Simulation summary

r2SCAN+DMFT at 600 K, paramagnetic, with an assumed rate for phonons run on hexavanadium tridecaoxide (Fmmm, #69) finished: DMFT-calculated specific electrical resistance at 600 K = 433 μΩ cm
r2SCAN+DMFT at 600 K, paramagnetic, with an assumed rate for phonons run on rutile chromium dioxide, double counting: following, bands: r2scan, kelvin: 600 finished: DMFT-calculated specific electrical resistance at 600 K = 542 μΩ cm, thermoelectric power calculated within DMFT at 600 K = 11 uV/K